Simulation summary

CH2F2/β-Si3N4(0001) adsorption system with site densities of 6.0 per nm² for NH2 and 6.0 per nm² for NH, intact molecule, surface coverage 0.67 nm^-2 / rev-vdW-DF2//r²SCAN+rVV10 (remark: not checked against measurements) / adsorption energy (negative if bound) -0.30 eV
wz-AlN with a cation-site Sc concentration of 8.33%, (0001) thin film, in-plane biaxial strain +2%, one Al44Sc4N48 quasirandom supercell, homogeneous ferroelectric switching along the path through the planar h-BN-like configuration / DFT-PBEsol (remark: not checked against measurements) / switching barrier 199.0 meV per formula unit / energy of the reversed state relative to the start, with the dopants left in place 0.0 meV per formula unit
a-Ga2O3 with interstitial Cl, site where it relaxes to chloride at q = -1, with Cl–Ga bonds of 2.30 and 2.56 Å, Fermi level at the CBM, referenced to ½Cl2 / DFT-HSE06 (remark: a learned potential made the glass; not checked against measurements; one site in one model) / formation energy (charge -1) -0.85 eV
wurtzite ZnO in P63mc, Sn on Zn's site next to a vacancy of Zn, charge +2, spin 1, about Cs symmetry, nucleus: Zn with 4 O at 1.97 to 1.98 Å, 3.55 Å from the atom with the most spin, mean of 2 alike / PBEsol on HSE06 geometries (remark: the isotropic part lacks core polarization) / isotropic ⁶⁷Zn hyperfine coupling a -2.22 MHz / axial ⁶⁷Zn hyperfine coupling b (A∥ = a + 2b) 0.20 MHz
reaction Ni(EtCp)* + O* → Ni(cyclo[C(CHCH3)CHCHCHCH])* + OH* on Ni(111) / harmonic transition-state theory on r²SCAN+rVV10//rev-vdW-DF2 (remark: the same calculation in rev-vdW-DF2 missed its lab check on barriers; the barrier may be too low, as DFT didn't follow the whole path) / log10 of the forward rate constant in s⁻¹ (200 °C, per site at unit coverages) 5.9 / log10 of the forward rate constant in s⁻¹ (300 °C, per site at unit coverages) 7.1 / log10 of the forward rate constant in s⁻¹ (400 °C, per site at unit coverages) 8.0 / log10 of the backward rate constant in s⁻¹ (300 °C, per site at unit coverages) 7.3
gas-phase dissociation TiCpMe3⁺ (rearranged) → TiMe3⁺ + Cp / ωB97M-V//ωB97X-D3(BJ) (remark: not checked against measurements) / dissociation energy at 0 K 4.37 eV
amorphous indium gallium zinc oxide with an atomic ratio of In:Ga:Zn = 1:3:6, O atom (bonded to 1 Ga and 3 Zn; 3.92 Å from the defect) at interstitial H (charge +1; as a hydroxyl; nearest metals Ga at 2.4 Å, Zn at 2.4 Å, Ga at 2.6 Å, In at 2.9 Å and Ga at 3.1 Å) / LAK on r²SCAN geometries (remark: such values missed their lab check; a learned potential made the glass) / quadrupole coupling C_Q of ¹⁷O 2.78 MHz
amorphous InGaZnO4 with 6.9 OH per nm², surface Ga atom (bonded to 4 O, and to N of the adsorbate; 0.9 Å below the adsorbate-free surface's top heavy atom; one of 2 alike) beside intact adsorbed Sn(NMe2)4, coverage 0.86 per nm² / HSE06 ΔSCF on r²SCAN+rVV10 geometries (remark: its lab check passed, but had no case like this; one small patch, and a learned potential made the glass; the surface is metastable, as it has a lower form; its calibration, in a metal, may not carry over; at best metastable, as a reacted form is lower) / core-level Ga 2p3/2 binding energy (from the vacuum level of the adsorbate-free surface, calibrated to one measured line) 1122.18 eV
Ba2BiSb2 in Immm, r2SCAN structure, axes a < b < c / r²SCAN + Boltzmann transport with a constant mean free path (remark: not checked against measurements; without dispersion, so weakly bound layers or chains may lie too far apart) / transverse orbital magnetoresistance Δρ/ρ (averaged over three axes, with field times mean free path at 100 T nm) 2.2 % / transverse orbital magnetoresistance Δρ/ρ (averaged over three axes, with field times mean free path at 1000 T nm) 49 % / longitudinal orbital magnetoresistance Δρ/ρ (averaged over three axes, with field times mean free path at 100 T nm) 1.2 % / longitudinal orbital magnetoresistance Δρ/ρ (averaged over three axes, with field times mean free path at 1000 T nm) 28 %
GaAl7N8 in Cm, C on Al's site, an ordered alloy, on the 4b site with 4 N neighbours at a mean 1.89 Å / G₀W₀@r²SCAN + r²SCAN relaxation energies (remark: the host's gap may be too narrow; not converged with the cell's size; not checked against measurements) / transition level above valence band (0/-1) 4.39 eV
gas-phase dissociative ionization e⁻ + GaCpMe → GaMe + Cp⁺ + 2 e⁻ / ωB97M-V//ωB97X-D3(BJ) (remark: not checked against measurements) / thermochemical threshold energy at 0 K 9.49 eV
a-In-Sn-Zn-O with an In:Sn:Zn atomic ratio of 3:1:2 / DFT-r2SCAN (remark: a learned potential made the glass; not checked against measurements) / share of Sn atoms with coordination number 5 18 % / share of Sn atoms with coordination number 6 82 %
W(CO)6 adsorbed on bare C54-TiSi2(001), coverage 0.64 per nm², intact / r²SCAN+rVV10 (remark: the thin slab distorts; the surface is metastable, as it has a lower form; at best metastable, as a reacted form is lower in r2SCAN+rVV10) / deformation energy of the surface 0.59 eV / deformation energy of the adsorbate 6.60 eV / interaction energy of the deformed adsorbate and surface -10.24 eV / nonlocal dispersion term of the adsorption energy -0.76 eV
bond-breaking step that turns adsorbed CH2OH into adsorbed CHOH plus hydrogen adatom on Co/Si-terminated CoSi2(110) / RPBE//rev-vdW-DF2 (remark: not checked against measurements) / reaction energy (each species adsorbed separately) 0.22 eV
regular Ga-O bond near the interface of Al2O3 on Ga-terminated GaAs(001), 0.6 Å into the amorphous Al2O3 from interface 1, the upper cation-terminated (001) face of GaAs against Al2O3, total charge 0, reaction: Ga-O + H2 → Ga-H + H-O / HSE06 + transition-state theory with a kT/h prefactor (remark: one path at one site in one model; not checked against measurements) / log10 of the zero-point-corrected forward rate per second (at 125 °C) 1.0 / log10 of the zero-point-corrected forward rate per second (at 400 °C) 6.1 / log10 of the zero-point-corrected reverse rate per second (at 125 °C) 7.9 / log10 of the zero-point-corrected reverse rate per second (at 400 °C) 10.2
gaseous Ir(Me-amd)(CO)2⁺, doublet, cation of: dicarbonyl(N,N'-dimethylacetamidinato)iridium / ωB97X-D3(BJ) / N-Ir-N angle 64 degrees